{"formula": "N at the Σ11 (332)[1-10] STGB of Cu (fcc)", "case": "interstitial, 0.83 solute atoms per nm²", "xc": "r2SCAN", "shortest N-Cu contact [Å]": 2.06, "Bader partial charge on the N solute [e]": -1.21, "solute-induced expansion normal to the boundary (relative to the clean boundary) [Å]": 0.02}